Relaxed structures from a DFT study of a regular Al-O bond near the interface of Al2SiO5 on GaN(0001)

They can include metastable forms and reference structures, such as a clean host or a free molecule. Learned potentials proposed many of the starting structures, and made any amorphous part.

A reaction's end (Al30Ga75H6N75O76Si15), relaxed in HSE06:
277
Lattice="11.4785 0 0 -0.4415 11.47 0 0.5053 -0.5656 23.5528" pbc="T T T"
N 3.582 0.923 0.038
N 0.463 1.661 0.069
N 2.689 3.961 0.099
N 8.068 5.55 0.087
N 10.278 7.844 0.076
N 7.231 8.599 0.057
N 0.991 10.134 0.051
N 9.375 10.868 0.084
Ga 8.454 0.723 0.5
Ga 5.38 1.49 0.5
Ga 3.632 7.532 0.54
Ga 10.679 3.002 0.65
Ga 7.566 3.73 0.551
Ga 4.502 4.512 0.588
Ga 1.414 5.296 0.637
Ga 9.868 6.003 0.621
Ga 6.687 6.82 0.633
Ga 5.844 9.83 0.566
Ga 2.814 10.554 0.598
Ga 2.238 2.19 0.697
Ga 0.582 8.329 0.664
Ga 8.93 9.079 0.729
Ga -0.337 11.377 0.723
N 8.467 0.687 2.482
N 5.394 1.444 2.481
N 7.595 3.738 2.518
N 3.613 7.561 2.536
N 5.844 9.879 2.531
N 2.289 2.191 2.62
N 10.686 2.979 2.595
N 4.507 4.497 2.557
N 1.424 5.295 2.587
N 9.822 6.038 2.576
N 6.718 6.808 2.588
N 0.559 8.332 2.595
N 8.943 9.099 2.643
N 2.755 10.617 2.558
N -0.349 11.377 2.639
Ga 6.712 0.185 3.17
Ga 3.643 0.924 3.197
Ga 8.907 2.467 3.174
Ga 5.83 3.227 3.163
Ga 2.748 3.997 3.196
Ga 11.14 4.766 3.215
Ga 8.042 5.524 3.184
Ga 4.941 6.287 3.174
Ga 1.882 7.062 3.236
Ga 10.271 7.816 3.233
Ga 7.152 8.592 3.207
Ga 4.077 9.339 3.178
Ga 1.002 10.115 3.237
Ga 9.347 10.897 3.226
Ga 0.524 1.7 3.25
N 6.719 0.183 5.13
N 8.922 2.464 5.13
N 5.832 3.231 5.122
N 8.047 5.525 5.141
N 4.945 6.291 5.133
N 4.072 9.352 5.141
N 3.631 0.932 5.155
N 0.537 1.696 5.194
N 2.742 3.99 5.154
N 11.143 4.761 5.16
N 1.869 7.064 5.18
N 10.268 7.83 5.178
N 7.155 8.595 5.159
N 0.988 10.122 5.183
N 9.363 10.891 5.17
Ga 11.573 -0.089 5.826
Ga 8.481 0.691 5.791
Ga 5.393 1.456 5.774
Ga 2.311 2.21 5.806
Ga 10.685 2.978 5.783
Ga 7.596 3.737 5.763
Ga 4.51 4.51 5.769
Ga 1.432 5.272 5.792
Ga 9.817 6.038 5.774
Ga 6.707 6.801 5.765
Ga 3.644 7.57 5.794
Ga 0.555 8.344 5.824
Ga 8.924 9.1 5.793
Ga 5.828 9.868 5.787
Ga 2.756 10.619 5.815
N 8.495 0.69 7.739
N 5.384 1.465 7.721
N 10.695 2.98 7.731
N 7.6 3.735 7.716
N 4.502 4.513 7.722
N 1.437 5.278 7.739
N 9.831 6.042 7.715
N 6.705 6.799 7.715
N 3.647 7.569 7.74
N 8.93 9.095 7.745
N 5.824 9.872 7.741
N 11.566 -0.093 7.789
N 2.305 2.207 7.774
N 0.567 8.362 7.776
N 2.748 10.618 7.779
Ga 6.715 0.199 8.341
Ga 11.152 4.762 8.348
Ga 8.052 5.536 8.302
Ga 3.643 0.926 8.398
Ga 0.522 1.7 8.383
Ga 8.935 2.477 8.367
Ga 5.822 3.251 8.357
Ga 2.752 4.007 8.386
Ga 4.945 6.283 8.393
Ga 1.889 7.064 8.38
Ga 10.275 7.826 8.359
Ga 7.154 8.583 8.354
Ga 4.068 9.333 8.425
Ga 9.348 10.87 8.415
Ga 0.991 10.142 8.465
N 8.077 5.548 10.227
N 6.71 0.23 10.265
N 0.504 1.696 10.344
N 8.95 2.495 10.326
N 5.815 3.271 10.305
N 11.169 4.758 10.297
N 1.898 7.064 10.311
N 10.312 7.814 10.297
N 7.142 8.571 10.294
N 3.645 0.922 10.362
N 2.738 4.007 10.358
N 4.941 6.261 10.352
N 4.067 9.309 10.381
N 9.307 10.861 10.392
N 0.98 10.18 10.478
Ga 7.6 3.797 10.848
Ga 9.833 6.039 10.848
Ga 8.44 0.72 10.95
Ga 5.404 1.472 10.931
Ga 2.289 2.2 10.871
Ga 1.431 5.313 10.939
Ga 6.722 6.779 10.878
Ga 0.586 8.332 10.939
Ga 5.846 9.887 10.891
Ga 11.483 -0.058 11.032
Ga 10.702 3.009 10.966
Ga 4.497 4.51 11.035
Ga 8.911 9.021 10.99
Ga 3.641 7.528 11.097
Ga 2.814 10.608 11.112
H 9.031 8.66 12.475
O 5.999 10.329 12.607
O 2.251 2.031 12.729
O 7.575 3.83 12.696
O 9.799 5.655 12.689
O 6.863 6.413 12.663
O 0.987 8.233 12.747
O 8.337 1.088 12.817
O 5.456 1.831 12.793
O 1.173 5.517 12.833
O 11.073 0.383 12.878
O 11.116 3.159 12.863
O 4.145 4.173 12.914
O 3.578 7.095 12.877
O 3.292 10.552 12.889
Al 7.114 2.267 13.412
Al 0.619 1.768 13.505
Al 11.158 4.837 13.483
Al 8.203 5.428 13.496
Al 3.873 2.254 13.594
Al 2.17 6.685 13.779
Al 9.5 0.194 13.867
O 8.147 10.096 13.989
Si 6.463 10.075 14.088
H 1.642 3.842 14.179
Si 0.571 8.846 14.182
Al 6.384 7.052 14.264
Si 4.303 4.785 14.442
Si 2.873 10.85 14.398
O 10.513 8.906 14.465
O 1.355 10.221 14.467
O 8.154 7.049 14.595
O 5.961 8.648 14.624
O 3.47 0.951 14.708
H 1.414 3.548 14.828
O 5.598 5.604 14.817
Al 8.854 8.646 14.83
O 8.741 4.494 14.888
O 7.12 2.403 15.085
O 4.127 3.272 15.128
O 2.993 5.552 15.103
O 1.17 7.556 15.067
O 6.491 -0.292 15.158
O 0.743 1.589 15.175
O 11.161 5.302 15.254
O 9.669 0.769 15.446
O 3.568 10.306 15.841
Si 9.752 4.786 16.034
Al 0.113 6.774 16.419
O 8.624 9.241 16.401
Al 5.639 -0.397 16.648
Al 1.097 0.85 16.621
Si 6.705 2.436 16.583
Al 3.715 2.346 16.695
O 5.354 1.495 16.841
O 10.102 3.4 16.857
O 1.699 3.535 16.941
O 0.804 10.603 16.916
Al 9.498 1.333 17.008
Al 2.767 5.022 16.957
O 9.684 6.127 16.975
O 6.584 3.878 17.235
O 2.724 1.001 17.326
O 1.47 6.189 17.407
O 11.18 8.172 17.38
Al 2.676 10.643 17.399
O 7.803 1.623 17.548
Al 11.677 3.264 17.725
O 3.98 3.841 17.727
O 3.894 6.587 17.705
O 6.71 6.766 17.762
Si 8.158 9.693 17.819
O 6.547 10.125 17.763
O 11.298 1.4 17.89
Si 0.416 9.428 17.981
O 9.382 -0.289 18.22
Al 8.431 6.729 18.239
O 2.044 9.049 18.198
O 4.233 10.792 18.211
Si 5.316 6.877 18.538
Al 2.421 7.314 18.45
Al 5.526 4.055 18.599
O 8.456 8.442 18.808
O 11.307 4.105 19.194
Al 5.454 10.042 19.217
O 11.251 10.193 19.213
Al 10.752 0.142 19.259
O 8.827 5.315 19.294
O 4.968 8.289 19.278
Al 7.534 1.728 19.407
O 9.155 2.551 19.489
O 6.181 2.802 19.649
O 5.357 5.559 19.558
Si 9.752 4.096 19.69
O 7.108 0.069 19.976
O 2.066 6.952 20.053
O 10.681 0.898 20.906
O 5.353 10.01 21.077
O 1.737 -0.376 21.318
O 1.41 2.565 21.325
O 10.117 3.82 21.315
O 2.318 4.722 21.323
O 9.39 7.299 21.318
O 7.65 1.97 21.356
O 4.599 2.614 21.429
O 6.348 7.479 21.357
O 2.922 9.038 21.376
O 8.033 9.833 21.357
Al 9.427 2.143 21.536
Si 6.229 2.928 21.525
O 6.683 4.47 21.509
Al 5.654 5.863 21.519
O 0.297 6.031 21.491
Si 2.402 6.352 21.503
O 4.04 6.674 21.514
Al 4.601 8.428 21.54
O 0.23 8.646 21.469
Si 6.755 10.786 21.483
Al 0.457 4.231 21.589
Al 7.923 8.12 21.714
Al 0.825 0.988 21.768
Al 3.041 3.204 21.808
Si 1.516 9.589 21.831
Si 10.874 7.315 21.875
H 4.035 0.36 22.573
H 8.535 4.997 22.622
H 9.884 10.222 22.621
N 7.174 -0.349 23.255
N 9.461 1.929 23.433
N 6.308 2.687 23.427
N 2.31 6.521 23.379
N 11.687 4.17 23.527
N 5.467 5.712 23.54
N 4.625 8.737 23.502

A reaction's end (Al30Ga75H6N75O76Si15), relaxed in HSE06:
277
Lattice="11.4785 0 0 -0.4415 11.47 0 0.5053 -0.5656 23.5528" pbc="T T T"
N 3.586 0.917 0.035
N 0.994 10.128 0.047
N 0.467 1.655 0.062
N 2.694 3.954 0.101
N 8.073 5.546 0.08
N 10.281 7.841 0.072
N 7.234 8.597 0.05
N 9.379 10.865 0.078
Ga 8.457 0.718 0.496
Ga 5.383 1.486 0.498
Ga 7.569 3.726 0.544
Ga 3.639 7.529 0.54
Ga 10.682 2.993 0.645
Ga 4.508 4.506 0.585
Ga 1.418 5.289 0.638
Ga 9.873 6.001 0.615
Ga 6.694 6.819 0.627
Ga 5.847 9.826 0.561
Ga 2.819 10.547 0.589
Ga 2.242 2.182 0.693
Ga 0.584 8.326 0.659
Ga 8.934 9.077 0.721
Ga -0.333 11.371 0.715
N 8.474 0.685 2.478
N 5.401 1.443 2.479
N 7.601 3.739 2.512
N 3.621 7.561 2.537
N 5.851 9.879 2.527
N 2.297 2.189 2.616
N 10.692 2.977 2.59
N 4.515 4.498 2.555
N 1.432 5.295 2.586
N 9.829 6.039 2.57
N 6.726 6.81 2.583
N 0.566 8.332 2.59
N 8.949 9.099 2.636
N 2.762 10.615 2.552
N -0.342 11.374 2.632
Ga 6.719 0.184 3.164
Ga 3.65 0.921 3.19
Ga 0.531 1.697 3.241
Ga 8.913 2.465 3.165
Ga 5.837 3.227 3.157
Ga 2.756 3.996 3.189
Ga 11.146 4.766 3.206
Ga 8.049 5.526 3.172
Ga 4.95 6.289 3.169
Ga 1.889 7.064 3.231
Ga 10.278 7.818 3.226
Ga 7.16 8.594 3.203
Ga 4.085 9.341 3.173
Ga 1.01 10.114 3.231
Ga 9.354 10.895 3.219
N 6.728 0.184 5.124
N 3.642 0.932 5.148
N 8.93 2.465 5.12
N 5.841 3.235 5.117
N 2.754 3.995 5.147
N 8.057 5.533 5.127
N 4.957 6.299 5.132
N 4.081 9.36 5.138
N 0.547 1.696 5.184
N 11.152 4.765 5.15
N 1.878 7.073 5.176
N 10.278 7.838 5.171
N 7.167 8.602 5.156
N 0.999 10.126 5.178
N 9.374 10.893 5.163
Ga 7.609 3.747 5.745
Ga 11.583 -0.089 5.819
Ga 8.491 0.69 5.78
Ga 5.402 1.457 5.764
Ga 2.321 2.212 5.788
Ga 10.696 2.98 5.766
Ga 4.521 4.518 5.76
Ga 1.442 5.281 5.776
Ga 9.826 6.047 5.758
Ga 6.724 6.808 5.758
Ga 3.653 7.581 5.785
Ga 0.562 8.351 5.824
Ga 8.936 9.105 5.794
Ga 5.838 9.872 5.786
Ga 2.763 10.624 5.816
N 8.504 0.686 7.725
N 5.396 1.47 7.714
N 10.709 2.982 7.711
N 7.617 3.753 7.695
N 4.518 4.529 7.723
N 1.452 5.294 7.722
N 9.843 6.056 7.695
N 6.729 6.812 7.71
N 3.658 7.59 7.733
N 8.946 9.102 7.75
N 5.834 9.879 7.743
N 11.579 -0.092 7.778
N 2.321 2.213 7.752
N 0.576 8.374 7.778
N 2.754 10.629 7.783
Ga 6.728 0.205 8.34
Ga 8.941 2.477 8.33
Ga 5.849 3.255 8.321
Ga 2.755 4.009 8.349
Ga 11.158 4.775 8.312
Ga 8.078 5.547 8.302
Ga 3.651 0.938 8.394
Ga 0.541 1.699 8.363
Ga 4.967 6.317 8.363
Ga 1.902 7.081 8.368
Ga 10.287 7.828 8.37
Ga 7.171 8.597 8.358
Ga 4.077 9.352 8.432
Ga 9.366 10.879 8.421
Ga 0.997 10.153 8.482
N 11.182 4.767 10.242
N 8.116 5.561 10.23
N 6.715 0.244 10.268
N 0.535 1.697 10.306
N 8.941 2.492 10.269
N 5.847 3.28 10.28
N 2.752 4.017 10.335
N 4.97 6.31 10.332
N 1.916 7.086 10.303
N 10.328 7.81 10.311
N 7.16 8.589 10.3
N 3.653 0.943 10.361
N 4.075 9.336 10.394
N 9.328 10.876 10.395
N 0.988 10.192 10.508
Ga 7.639 3.806 10.835
Ga 4.531 4.54 10.842
Ga 8.453 0.733 10.942
Ga 5.409 1.49 10.922
Ga 2.291 2.206 10.885
Ga 10.697 3.002 10.875
Ga 1.419 5.33 10.876
Ga 9.88 6.027 10.904
Ga 6.766 6.792 10.882
Ga 0.595 8.343 10.949
Ga 5.862 9.902 10.902
Ga 8.935 9.037 10.995
Ga 11.494 -0.018 11.089
Ga 3.653 7.557 11.102
Ga 2.821 10.635 11.125
H 9.041 8.673 12.481
O 5.971 10.341 12.622
O 10.986 3.108 12.688
O 7.61 3.842 12.678
O 9.942 5.604 12.736
O 6.931 6.399 12.658
O 8.317 1.097 12.801
O 5.425 1.933 12.783
O 2.291 2.112 12.761
H 2.985 4.536 12.781
O 1.327 5.434 12.798
O 0.963 8.156 12.778
O 11.09 0.443 12.892
O 3.959 4.415 12.878
O 3.569 7.199 12.895
O 3.29 10.726 12.915
Al 7.133 2.299 13.408
Al 8.317 5.429 13.487
Al 0.612 1.994 13.616
Al 11.347 4.647 13.566
Al 3.863 2.089 13.652
Al 2.133 6.756 13.74
Al 9.528 0.233 13.85
O 8.152 10.127 13.988
Si 6.472 10.081 14.093
Si 0.551 8.822 14.206
Al 6.446 7.032 14.256
H 0.889 3.582 14.395
Si 4.274 4.811 14.532
O 10.502 8.938 14.477
O 1.378 10.164 14.456
Si 2.859 10.828 14.453
O 8.208 7.048 14.589
O 6.019 8.628 14.608
O 5.596 5.599 14.789
Al 8.846 8.67 14.837
O 3.443 0.924 14.851
O 8.683 4.483 14.92
O 7.039 2.398 15.074
O 4.12 3.255 15.054
O 2.955 5.542 15.142
O 1.163 7.55 15.096
O 6.451 -0.312 15.169
O 0.746 1.38 15.183
O 11.096 5.383 15.296
O 9.591 0.828 15.428
O 3.557 10.256 15.876
Si 9.709 4.804 16.048
Al 0.096 6.755 16.44
O 8.613 9.248 16.412
Si 6.656 2.425 16.582
Al 1.073 0.777 16.673
Al 3.627 2.304 16.694
Al 5.179 11.058 16.674
O 10.086 3.384 16.833
O 5.306 1.486 16.85
O 1.717 3.456 16.925
O 0.798 10.53 16.923
Al 9.474 1.389 16.991
Al 2.72 4.985 16.974
O 9.602 6.102 17.03
O 6.553 3.873 17.228
O 2.689 0.948 17.405
O 1.439 6.146 17.441
O 11.157 8.129 17.425
Al 2.66 10.599 17.443
O 7.767 1.621 17.54
Al 11.667 3.238 17.684
O 3.965 3.825 17.697
O 3.868 6.576 17.725
O 6.675 6.748 17.787
Si 8.138 9.689 17.83
O 6.522 10.108 17.769
O 11.268 1.38 17.892
Si 0.394 9.391 18.014
O 9.343 -0.295 18.234
O 2.022 9.015 18.248
O 4.219 10.772 18.238
Al 8.392 6.707 18.278
Al 2.393 7.28 18.473
Al 5.501 4.038 18.595
Si 5.285 6.86 18.563
O 8.418 8.433 18.821
O 11.289 4.094 19.145
Al 5.446 10.027 19.233
O 11.22 10.186 19.221
Al 10.715 0.134 19.258
O 8.797 5.295 19.342
O 4.948 8.272 19.314
Al 7.524 1.717 19.397
O 9.148 2.533 19.475
O 5.324 5.532 19.572
O 6.173 2.795 19.65
Si 9.75 4.079 19.68
O 7.092 0.063 19.977
O 2.059 6.933 20.08
O 10.674 0.884 20.909
O 5.357 10 21.089
O 1.738 -0.388 21.312
O 1.411 2.556 21.323
O 10.134 3.791 21.3
O 2.318 4.71 21.336
O 9.391 7.306 21.313
O 7.649 1.959 21.352
O 4.598 2.598 21.432
O 6.355 7.463 21.352
O 2.928 9.03 21.377
O 8.035 9.837 21.357
Al 9.426 2.128 21.532
Si 6.228 2.917 21.52
O 6.684 4.457 21.513
Al 5.659 5.849 21.523
O 0.273 6.007 21.492
Si 2.416 6.337 21.522
O 4.047 6.662 21.526
Al 4.606 8.415 21.527
O 0.24 8.63 21.463
Si 6.754 10.787 21.485
Al 0.458 4.218 21.602
Al 7.924 8.122 21.705
Al 0.824 0.977 21.758
Al 3.041 3.19 21.81
Si 1.52 9.578 21.826
Si 10.874 7.305 21.87
H 4.041 0.357 22.569
H 8.539 4.995 22.614
H 9.886 10.221 22.614
N 7.176 -0.352 23.257
N 9.462 1.924 23.431
N 6.311 2.68 23.426
N 2.312 6.513 23.384
N 11.69 4.162 23.533
N 5.473 5.706 23.543
N 4.63 8.729 23.499
